Calculated properties

formula, space group, system, theory, result
Cs3MoNaO8W, #156, "(0001) in-plane biaxial strain of +1%, no out-of-plane cell relaxation", r2SCAN, energy difference ΔE with respect to the unstrained lattice 0.841 meV atom⁻¹; average of the two in-plane principal stresses (tension taken as positive) 0.640 GPa
Ga2InLuN4, #156, -, WC, mean atomic volume 13.8 Å3/atom
Ag2LaPd, #160, cell parameters taken from LaPdCu2, SevenNet-l3i5 (machine-learned potential), minimum optical phonon frequency ω_min at the Γ point (imaginary modes negative) 93.24 1/cm
AuLa3, #123, -, PBEsol, N(E) within ~0.2 eV of EF 1.374 states/eV per atom; average vF 3.033 10⁵ m/s; modulus of rigidity (Hill average) 18.98 GPa; VRH-averaged elastic modulus E 48.61 GPa; C11 66.54 GPa; C12 22.91 GPa